At the r2SCAN level, the AgCu2PSe4(101) surface (I-42m) shows a surface energy of 0.31 J/m². At the r2SCAN+U level, the AgCu3O2(01-15) surface (R-3m) shows a surface energy of 0.63 J/m². At the r2SCAN level, the KSr3Ti2Ta2O12(110) surface (P-4m2) shows a surface energy of 1.23 J/m². According to r2SCAN+rVV10, the ordered Hg0.5Zn0.5Te(110) surface (I-42d) has a surface energy of 0.34 J/m². At the r2SCAN+rVV10 level, the In2SeS2(100) surface (I4_1md) shows a surface energy of 0.58 J/m². According to r2SCAN+rVV10, the CsRu(CN)3(001) surface (P4bm) has a surface energy of 0.55 J/m². According to r2SCAN, the Nb12RhGe3(201) surface (Fm-3) has a surface energy of 2.30 J/m². At the r2SCAN level, the LuC(331) surface (Fm-3m) shows a surface energy of 0.65 J/m².